First-principles data

crystal	symmetry	case	functional	remark	result
HgVTe2	P63/mmc	j: 0.3, double counting: fixed, bands: r2scan, kelvin: 600	r2SCAN+DMFT at 600 K with J = 0.3 eV and a fixed double counting	-	magnetic ions' share of the states at the poorer edge of the gap by DMFT, taken as 0 if there is no gap or a wide band sets it 0.00 %
tetragonal VPd$_{5}$Se	No. 123	double counting: fixed, bands: r2scan, kelvin: 600	r2SCAN+DMFT at 600 K with a fixed double counting	-	magnetic ions' share of the states at the poorer edge of the gap by DMFT, taken as 0 if there is no gap or a wide band sets it 0.00 %
rhombohedral CoNi$_{2}$Cu$_{2}$	No. 166	double counting: fixed, bands: pbesol, kelvin: 300	PBEsol+DMFT at 300 K with a fixed double counting	-	magnetic ions' share of the states at the poorer edge of the gap by DMFT, taken as 0 if there is no gap or a wide band sets it 0.00 %
NaMg5Ni2O8	Immm	double counting: fixed, bands: r2scan, kelvin: 600	r2SCAN+DMFT at 600 K with a fixed double counting	-	magnetic ions' share of the states at the poorer edge of the gap by DMFT, taken as 0 if there is no gap or a wide band sets it 0.00 %
cubic TiVZn$_{4}$	No. 216	j: 0.45, double counting: fixed, bands: r2scan, kelvin: 600	r2SCAN+DMFT at 600 K with J = 0.45 eV and a fixed double counting	-	magnetic ions' share of the states at the poorer edge of the gap by DMFT, taken as 0 if there is no gap or a wide band sets it 0.00 %
orthorhombic FeCo$_{2}$Pd$_{3}$	No. 65	double counting: fixed, bands: pbesol, kelvin: 600	PBEsol+DMFT at 600 K with a fixed double counting	-	magnetic ions' share of the states at the poorer edge of the gap by DMFT, taken as 0 if there is no gap or a wide band sets it 0.00 %; mean lasting moment of the Fe atoms by DMFT 2.88 μB
orthorhombic HfTi$_{2}$O	No. 65	-	PBEsol+DMFT at 600 K with a fixed double counting	-	magnetic ions' share of the states at the poorer edge of the gap by DMFT, taken as 0 if there is no gap or a wide band sets it 0.00 %
Mg4Co5Ru3	P-6m2	double counting: fixed, bands: pbesol, kelvin: 600	PBEsol+DMFT at 600 K with a fixed double counting	-	magnetic ions' share of the states at the poorer edge of the gap by DMFT, taken as 0 if there is no gap or a wide band sets it 0.00 %
hexagonal Sc$_{2}$MoFe$_{3}$	No. 194	double counting: fixed, bands: r2scan, kelvin: 600	r2SCAN+DMFT at 600 K with a fixed double counting	-	magnetic ions' share of the states at the poorer edge of the gap by DMFT, taken as 0 if there is no gap or a wide band sets it 0.00 %
orthorhombic Co$_{5}$AlSi$_{2}$	No. 55	-	PBEsol+DMFT at 600 K with a fixed double counting	-	magnetic ions' share of the states at the poorer edge of the gap by DMFT, taken as 0 if there is no gap or a wide band sets it 0.00 %
orthorhombic Li$_{2}$SnV$_{2}$O$_{6}$	No. 62	u: 8.0, double counting: following, bands: pbesol, kelvin: 600	PBEsol+DMFT at 600 K with U = 8 eV	-	magnetic ions' share of the states at the poorer edge of the gap by DMFT, taken as 0 if there is no gap or a wide band sets it 86 %
tetragonal Sm$_{2}$MnCo$_{3}$Si$_{4}$	No. 115	j: 0.68, double counting: fixed, bands: r2scan, kelvin: 600	r2SCAN+DMFT at 600 K with J = 0.68 eV and a fixed double counting	4f levels left out	magnetic ions' share of the states at the poorer edge of the gap by DMFT, taken as 0 if there is no gap or a wide band sets it 0.00 %